Simulation summary

When an ordered monolayer of the carboxylic acid C12H24O3 (R-COOH → RCOO* + H*, R = 11-hydroxyundecyl, H* on a surface anion) on pristine (10-10) face of GaN (3.04 × 10¹⁴ molecules/cm², 1 per cell) is calculated with BEEF-vdW on rev-vdW-DF2 geometries (remark: this kind of calculation missed its lab check; such changes were mostly too negative), the work function change upon coating (vacuum level shift, no band bending) is -0.97 eV.

When an ordered monolayer of the sulfonic acid C8H18O3S (R-SO3H → RSO3* + H*, R = octyl, H* on a surface anion) on alpha-phase Al2O3 with a clean exposed (1-102) plane (4.11 × 10¹⁴ molecules/cm², 1 per cell) is calculated with optB88-vdW on rev-vdW-DF2 geometries (remark: this kind of calculation missed its lab check; such changes were mostly too negative), the work function change upon coating (vacuum level shift, no band bending) is -1.05 eV.

When an ordered monolayer of the thiol C11H24S (R-SH → RS* + ½ H2, R = undecyl) on pristine (110) face of RuAl (5.32 × 10¹⁴ molecules/cm², 2 per cell) is calculated with r2SCAN+rVV10 on rev-vdW-DF2 geometries (remark: this kind of calculation missed its lab check; r2SCAN+rVV10's magnetism here may be an artefact; such changes were mostly too negative), the Φ_coated − Φ_uncoated is -1.46 eV.

We ran optB88-vdW on rev-vdW-DF2 geometries on an ordered monolayer of the phosphonic acid C4H11O3P (R-PO(OH)2 → RPO3H* + H*, R = butyl, H* on a surface anion) on clean rutile SnO2 (110) surface (2.33 × 10¹⁴ molecules/cm², 1 per cell) (remark: this kind of calculation missed its lab check; sensitive to the slab's thickness; such changes were mostly too negative; protons moved, so the layer isn't quite the equation's product) and found that its work function change upon coating (vacuum level shift, no band bending) is -1.21 eV.